Simulation summary

The (112) surface plane of tetragonal Ba<sub>5</sub>Ge<sub>3</sub> (#130) was studied in r²SCAN, where its surface energy per unit area equals 0.46 J/m^2. The (11-1) surface plane of monoclinic Zn<sub>2</sub>InNbN<sub>4</sub> (#6) was studied in r2SCAN+rVV10, where its surface energy per unit area equals 1.36 J/m^2. Within r²SCAN, the (021) surface plane of orthorhombic Nb<sub>2</sub>Ni<sub>5</sub>Cu (#25) (no spin) is found to have a surface energy per unit area of 2.46 J/m^2. The (30-32) surface plane of hexagonal Ba<sub>3</sub>Pt<sub>7</sub>Ag<sub>8</sub> (#189) was studied in r²SCAN, where its surface energy per unit area equals 1.18 J/m^2. The (100) surface plane of inverse perovskite Ba<sub>3</sub>SiO was studied in r²SCAN, where its surface energy per unit area equals 0.47 J/m^2. Within r2SCAN+rVV10, the (0001) surface of GaSiS (R-3m) is found to have a surface energy per unit area of 0.13 J/m^2. Within r²SCAN, the (10-1) surface plane of monoclinic La<sub>2</sub>MnTaO<sub>6</sub> (#14) is found to have a surface energy per unit area of 0.82 J/m^2. Within r²SCAN, the (100) surface plane of orthorhombic Ba<sub>2</sub>Ti<sub>3</sub>O<sub>8</sub> (#59) is found to have a surface energy per unit area of 1.11 J/m^2. Within r²SCAN, the (011) surface plane of orthorhombic LaCeLuPN<sub>5</sub> (#69) is found to have a surface energy per unit area of 1.60 J/m^2. The (11-22) surface plane of trigonal CuSb (#164) was studied in r²SCAN (remark: perhaps lowered by a distortion), where its surface energy per unit area equals 0.03 J/m^2. Within r²SCAN, the (100) surface plane of tetragonal NaBeAsO<sub>4</sub> (#82) is found to have a surface energy per unit area of 0.79 J/m^2. Within r2SCAN+rVV10, the (112) surface plane of tetragonal RbCuTe (#129) is found to have a surface energy per unit area of 0.23 J/m^2.